Relaxed structures from a DFT study of N on As's site next to Si on Ga's site in GaAs (F-43m)

They can include metastable forms, forms that only their symmetry keeps from distorting, and reference structures, such as a clean host or a free molecule. Many lattices were held, and may come from another functional. Learned potentials proposed many of the starting structures, and made any amorphous part.

A supercell with the defect (107 As, 107 Ga, 1 N and 1 Si atoms, net moment 1 μB), relaxed in HSE06:
216
Lattice="0 0 -17.0037 17.0042 0 0 0 -17.0043 0" pbc="T T T"
Ga 11.336 -16.997 -16.996
Ga 8.497 -14.175 -16.998
Ga 14.206 -14.175 -16.98
Ga 5.616 -11.391 -16.995
Ga 11.351 -11.349 -16.999
Ga 2.83 -8.508 -16.998
Ga 8.493 -8.515 -16.996
Ga 14.174 -8.507 -17.001
Ga 0.007 -5.67 -16.997
Ga 5.657 -5.657 -17.001
Ga 11.353 -5.654 -16.996
Ga 2.83 -2.809 -16.989
Ga 8.498 -2.83 -17.001
Ga 2.611 -14.397 -16.817
Si 0.267 -16.77 -16.736
N 1.32 -15.702 -15.684
As 7.071 -15.585 -15.587
As 12.761 -15.586 -15.585
As 4.161 -12.839 -15.599
As 9.919 -12.756 -15.587
As 15.66 -12.815 -15.574
As 1.418 -9.931 -15.586
As 7.056 -9.946 -15.593
As 12.778 -9.943 -15.581
As 4.249 -7.085 -15.587
As 9.92 -7.082 -15.587
As 15.589 -7.086 -15.586
As 1.418 -4.245 -15.586
As 7.059 -4.225 -15.584
As 12.787 -4.215 -15.591
As 9.919 -1.414 -15.586
As 4.189 -1.348 -15.584
As 15.708 -1.296 -15.632
Ga 2.605 -16.836 -14.4
Ga 0.188 -14.398 -14.394
Ga 8.497 -16.997 -14.176
Ga 14.2 -16.986 -14.173
Ga 5.64 -14.169 -14.174
Ga 11.338 -14.171 -14.17
Ga 2.833 -11.361 -14.171
Ga 14.213 -11.375 -14.168
Ga 8.494 -11.341 -14.173
Ga 0.006 -8.508 -14.174
Ga 5.664 -8.51 -14.171
Ga 11.345 -8.512 -14.174
Ga 2.833 -5.668 -14.171
Ga 8.491 -5.657 -14.174
Ga 14.173 -5.663 -14.174
Ga 0.015 -2.808 -14.174
Ga 5.627 -2.792 -14.17
Ga 11.342 -2.829 -14.173
As 4.153 -15.597 -12.851
As 9.919 -15.588 -12.755
As 15.658 -15.577 -12.817
As 1.405 -12.84 -12.844
As 7.073 -12.761 -12.76
As 12.763 -12.76 -12.758
As 4.244 -9.929 -12.76
As 9.918 -9.923 -12.756
As 15.597 -9.929 -12.758
As 1.417 -7.085 -12.755
As 7.081 -7.084 -12.757
As 12.757 -7.085 -12.756
As 4.244 -4.242 -12.76
As 9.918 -4.246 -12.757
As 15.59 -4.232 -12.771
As 7.074 -1.407 -12.761
As 12.774 -1.413 -12.772
As 1.42 -1.348 -12.816
Ga 5.608 -16.998 -11.396
Ga 2.83 -14.17 -11.364
Ga 14.214 -14.172 -11.375
Ga 0.009 -11.392 -11.388
Ga 2.834 -2.792 -11.377
Ga 11.35 -17.002 -11.348
Ga 8.494 -14.173 -11.341
Ga 5.665 -11.339 -11.339
Ga 11.34 -11.341 -11.339
Ga 2.832 -8.51 -11.339
Ga 8.502 -8.502 -11.339
Ga 14.177 -8.507 -11.339
Ga 0.003 -5.657 -11.347
Ga 5.665 -5.664 -11.339
Ga 11.336 -5.667 -11.339
Ga 8.497 -2.828 -11.34
Ga 14.173 -2.831 -11.339
Ga 16.999 0 -11.348
As 7.052 -15.593 -9.952
As 1.417 -15.586 -9.933
As 12.778 -15.583 -9.944
As 4.243 -12.761 -9.931
As 9.919 -12.758 -9.921
As 15.596 -12.76 -9.929
As 1.411 -9.947 -9.948
As 7.084 -9.921 -9.92
As 12.756 -9.921 -9.919
As 4.247 -7.084 -9.923
As 9.919 -7.085 -9.92
As 15.593 -7.082 -9.924
As 1.42 -4.225 -9.945
As 7.083 -4.247 -9.921
As 12.754 -4.249 -9.921
As 4.243 -1.407 -9.93
As 9.922 -1.41 -9.928
As 15.589 -1.415 -9.923
Ga 2.828 -16.997 -8.507
Ga 8.489 -16.999 -8.515
Ga 14.174 -17.001 -8.507
Ga 0.006 -14.175 -8.507
Ga 5.663 -14.173 -8.51
Ga 11.348 -14.177 -8.51
Ga 2.831 -11.341 -8.51
Ga 8.502 -11.34 -8.502
Ga 14.178 -11.342 -8.504
Ga 0.008 -8.516 -8.511
Ga 5.665 -8.502 -8.502
Ga 11.338 -8.504 -8.502
Ga 2.829 -5.657 -8.513
Ga 8.501 -5.666 -8.503
Ga 14.174 -5.667 -8.502
Ga 0.002 -2.83 -8.506
Ga 5.664 -2.828 -8.507
Ga 11.336 -2.829 -8.503
As 4.248 -15.588 -7.085
As 9.922 -15.589 -7.082
As 15.59 -15.587 -7.085
As 1.417 -12.756 -7.085
As 7.083 -12.758 -7.085
As 12.759 -12.76 -7.083
As 4.247 -9.923 -7.086
As 9.92 -9.921 -7.084
As 15.595 -9.928 -7.079
As 1.417 -7.082 -7.084
As 7.084 -7.085 -7.085
As 12.756 -7.085 -7.084
As 4.246 -4.246 -7.086
As 9.919 -4.249 -7.085
As 15.592 -4.247 -7.082
As 1.418 -1.414 -7.085
As 7.076 -1.409 -7.082
As 12.758 -1.413 -7.083
Ga 0.008 -16.997 -5.668
Ga 5.656 -17.002 -5.654
Ga 2.834 -14.171 -5.666
Ga 8.494 -14.177 -5.657
Ga 14.177 -14.175 -5.659
Ga 0.005 -11.349 -5.653
Ga 5.665 -11.341 -5.664
Ga 11.338 -11.342 -5.666
Ga 2.83 -8.512 -5.659
Ga 8.502 -8.503 -5.666
Ga 14.176 -8.505 -5.666
Ga 0.007 -5.654 -5.651
Ga 5.665 -5.667 -5.669
Ga 11.337 -5.668 -5.667
Ga 2.831 -2.829 -5.662
Ga 8.501 -2.829 -5.668
Ga 14.174 -2.83 -5.663
Ga 11.356 -17 -5.648
As 1.419 -15.586 -4.244
As 7.06 -15.583 -4.227
As 12.797 -15.595 -4.207
As 4.246 -12.76 -4.241
As 9.921 -12.76 -4.246
As 15.594 -12.774 -4.227
As 1.423 -9.943 -4.226
As 7.085 -9.921 -4.248
As 12.755 -9.922 -4.249
As 4.248 -7.085 -4.247
As 9.92 -7.085 -4.248
As 15.592 -7.084 -4.248
As 1.413 -4.215 -4.217
As 7.083 -4.249 -4.25
As 12.756 -4.249 -4.248
As 4.232 -1.413 -4.231
As 9.921 -1.413 -4.247
As 15.601 -1.408 -4.242
Ga 2.831 -16.986 -2.804
Ga 8.497 -17.001 -2.83
Ga 0.024 -14.175 -2.798
Ga 5.63 -14.172 -2.791
Ga 11.345 -14.175 -2.827
Ga 2.836 -11.375 -2.792
Ga 8.5 -11.342 -2.827
Ga 14.174 -11.34 -2.83
Ga 0.003 -8.507 -2.83
Ga 5.665 -8.507 -2.828
Ga 11.338 -8.505 -2.828
Ga 2.83 -5.663 -2.831
Ga 8.502 -5.667 -2.83
Ga 14.175 -5.666 -2.83
Ga 5.665 -2.831 -2.831
Ga 11.341 -2.83 -2.83
Ga 16.998 -2.783 -2.779
Ga 14.235 -0.014 -2.769
As 9.919 -15.587 -1.415
As 7.075 -12.759 -1.408
As 12.777 -12.774 -1.41
As 4.246 -9.929 -1.407
As 9.925 -9.928 -1.409
As 15.59 -9.923 -1.414
As 1.418 -7.086 -1.415
As 7.08 -7.082 -1.411
As 12.756 -7.084 -1.412
As 4.233 -4.232 -1.415
As 9.922 -4.247 -1.412
As 15.597 -4.245 -1.407
As 7.082 -1.415 -1.415
As 12.762 -1.408 -1.404
As 4.187 -15.577 -1.347
As 15.726 -15.637 -1.279
As 1.43 -12.814 -1.345
As 1.372 -1.296 -1.296
Ga -0.001 -11.35 -0.001
Ga 14.225 -2.784 -0.007
Ga 5.657 0 -0.005
